First-principles data

| compound | system | method | largest oxygen–titanium–oxygen bond angle [°] |
|---|---|---|---|
| gaseous Ti(NHtBu)(OMe)3 | name: (tert-butylamido)trimethoxotitanium | ωB97X-D3(BJ) | 112 |